Calculated properties

aqueous-phase ligand exchange between [MoO2(OH)2(H2O)] and H2O2 yielding [MoO2(O2)(H2O)2] + H2O, ligand, in any protonation state: peroxide / PBE0-D3(BJ)/SMD//B3LYP-D4 with no outer waters (remark: not checked against measurements, and ωB97M-V/SMD's mean absolute error on binding constants is 8.1 log units) / log10 of the equilibrium constant at 25 °C: 0.7
tetragonal PbTiO3 with Zr replacing Ti at the 180° domain wall on (100), with a and b clamped to SrTiO3, charge 0, defect at (0.5, 0.5, 0.5) of the non-polar parent's cell, one defect per 65 Å² of wall, wall moving held flat / HSE06 on r2SCAN+rVV10 geometries (remark: not checked against measurements; may not be converged with the cell's length) / barrier for the wall to step through the defect (easier direction): 0.277 eV / barrier for the wall to step through the defect (harder direction): 0.278 eV / highest overall climb for the wall to pass the defect (easier direction): 0.498 eV / highest overall climb for the wall to pass the defect (harder direction): 0.499 eV / barrier for the same area of wall without the defect: 0.402 eV
ZrO2:Ti (12.5 cat%) in the monoclinic P21/c phase, clamped to the polar phase's (111) plane at 0% biaxial strain, in its own lowest orientation, one quasi-random Zr28Ti4O64 cell / r2SCAN+rVV10 (remark: not checked against measurements; the monoclinic phase is strongly distorted) / shortest edge of the pseudocubic cell: 5.057 Å / middle edge of the pseudocubic cell: 5.154 Å / longest edge of the pseudocubic cell: 5.391 Å
wurtzite GaN in P63mc, vacancy of Ga next to interstitial H, charge -1, spin 1/2, about C1 symmetry, nucleus: N with 4 Ga at 1.95 to 1.96 Å, 2.98 Å from the atom with the most spin, the lower in isotropic coupling's size of 2 such / DD-PBE0 on HSE06 geometries / isotropic ¹⁴N hyperfine coupling a: 4.10 MHz / axial ¹⁴N hyperfine coupling b (A∥ = a + 2b): 2.03 MHz / quadrupole coupling eQVzz/h of ¹⁴N: -0.07 MHz / net spin on the atom (in its Voronoi cell): 0.035 electrons
quartz (SiO2) in P3_221, no. 154, interstitial Ag, charge +1 / DFT-r2SCAN / Bader charge of O (one atom 3.3 Å from the defect's centre): -1.61 e / Bader charge of O (one atom 3.5 Å from the defect's centre): -1.61 e
Si(OEt)4 adsorbed on bare α-Al2O3(0001), coverage 0.73 per nm², intact / HSE06-D3//r2SCAN+rVV10 (remark: not checked against measurements) / adsorption energy (negative if bound): -2.68 eV
NH2/NH-terminated amorphous Si3N4 (4.3 NH2/nm², 4.3 NH/nm²), reaction N-H* + Hf(OtBu)4 → N-Hf(OtBu)3* + tBuOH (Hf(OtBu)4 = tetrakis(tert-butoxo)hafnium) at a full inhibitor layer of acetylacetone (enol) (bound by Hacac + NH2* → C5H7O2* + NH3; 3.4 per nm²), less one molecule per cell,, 1.16 nm² cell / rev-vdW-DF2//r2SCAN+rVV10 (remark: not checked against measurements; its edge-sharing tetrahedra may be unusually reactive; one patch of a glass that a learned potential made; the slab has a lower form) / reaction energy (from the separated reactants to the adsorbed products): 2.98 eV / reaction energy (from the separated reactants to the separated products): 1.70 eV
CoSi2, open step edge parallel to [11-2] between (111) terraces, fluorite structure, unreconstructed, terrace ending in a whole Si-Co-Si layer, one layer high, from the vicinal (375) surface with terraces 9.4 Å wide, third lowest-energy edge termination in PBEsol at midway chemical potentials, whose least coordinated atom is Co with 4 neighbours, with 1 fewer Si atom per period than the crystal and its terraces would have / RPBE on rescaled PBEsol geometries (remark: the same calculation in r2SCAN+rVV10 missed its lab check) / step formation energy per period (chemical potentials midway between the pure elements' limits): 1687 meV / step formation energy per length (chemical potentials midway between the pure elements' limits): 255.9 meV/Å / step formation energy per period (Co-rich, at pure Co's chemical potential): 1370 meV / step formation energy per period (Si-rich, at pure Si's chemical potential): 2005 meV
Ge, substitutional Ir atom, net spin 0 μB at charge +1 and 1 μB at charge 0 / DFT-HSE06 (remark: the carrier changes its orbital on the way; such barriers missed their lab check, and real ones can be far lower) / classical capture barrier from the configuration-coordinate curves (hole capture at charge 0): 0.14 eV / Marcus capture barrier (hole capture at charge 0): 0.16 eV
amorphous 2:1:1 indium-gallium-zinc oxide, O atom (of a hydroxyl; neighbours Ga at 1.89 Å (which has 4 O), Zn at 2.04 Å (5 O); H at 1.005 Å; 1.0 Å from the defect) at interstitial H (charge +1; as a hydroxyl; nearest metals Zn at 2.3 Å, Ga at 2.4 Å, Zn at 2.9 Å, Zn at 3.0 Å and In at 3.0 Å) / HSE06 on r2SCAN geometries (remark: such values missed their lab check; a learned potential made the glass; the structure isn't a minimum in HSE06; the sign means little, as η is near 1) / quadrupole coupling C_Q of ¹⁷O: -4.29 MHz / field-gradient asymmetry η: 0.95
reaction LaCl2Br(g) → LaCl2(g) + Br(g) / PBE0-D3(BJ)//ωB97X-D3(BJ) (remark: not checked against measurements) / bond dissociation energy at 0 K: 4.63 eV
AgAuTe4 in P2/c, r2SCAN structure, axes b < a < c / DFT-PBEsol (remark: without dispersion, so weakly bound layers or chains may lie too far apart; its Fermi surface is small, so slight doping could change this greatly; it has a gap, or nearly one, in some functional, so may be no metal) / mean Fermi velocity: 3.72 ×10⁵ m/s
Si2N2O in Cmc21, Sb on Si's site, charge 0, spin 1/2, about C1 symmetry, nucleus: Sb with 1 O at 1.98 Å and 3 N at 1.99 to 2.02 Å, part of the defect and with the most spin / r2SCAN on HSE06 geometries (remark: the isotropic part lacks core polarization; in a test radical the isotropic part was over 25% off the all-electron value) / isotropic ¹²¹Sb hyperfine coupling a: 8964 MHz / axial ¹²¹Sb hyperfine coupling b (A∥ = a + 2b): 145 MHz
amorphous oxide of In and Ga in the atomic ratio 1:5, In atom (bonded to 5 O; 3.08 Å from the defect) at an O vacancy (charge 0; the missing O was bonded to 3 Ga; nearest metals Ga at 1.5 Å, Ga at 1.6 Å, Ga at 2.3 Å, In at 3.1 Å and Ga at 3.4 Å) / LAK on r2SCAN geometries (remark: such values missed their lab check, which had only other elements; a learned potential made the glass) / quadrupole coupling C_Q of ¹¹⁵In: -191 MHz
polar o-Hf0.5Zr0.5O2 with 6.25% of the cations replaced by Ti, (111) film at +2% biaxial strain, one quasi-random Hf15Zr15Ti2O64 cell, single domain, axis 1 the long one and 3 along the polarization as counted from fluorite / DFT-PBEsol (remark: not checked against measurements) / elastic constant C11: 243 GPa / elastic constant C22: 350 GPa / elastic constant C33: 353 GPa / elastic constant C23: 105 GPa / elastic constant C13: 59 GPa / elastic constant C12: 81 GPa
tetragonal BaTiO3, Zn dopant on a Ti site / r2SCAN with HSE06 band edges + a polaron self-interaction correction (remark: the perfect host is probably unstable at 0 K; a charge may not be stable; the host's gap is unsure; the carriers probably lie mostly on the host's atoms) / transition level above valence band (-1/-2): 0.37 eV / transition level below conduction band (-1/-2): 2.94 eV